Computed values

1. AlN, Zr substituting for Al, charge -1, spin 1, about C3v symmetry, nucleus: N with 4 Al at 1.92 to 1.93 Å and 1 Zr at 2.66 Å, 2.66 Å from the atom with the most spin: hybrid DFT (HSE06) principal ¹⁴N hyperfine value (smallest in size) -0.47 MHz, principal ¹⁴N hyperfine value (middle in size) -0.47 MHz, principal ¹⁴N hyperfine value (largest in size) -2.69 MHz, core-polarization part of the isotropic ¹⁴N hyperfine coupling -0.37 MHz